Q: What does PBE give for sodium silicide (NaSi) (No. 221)?
A: The E_f is 0.5 eV per atom.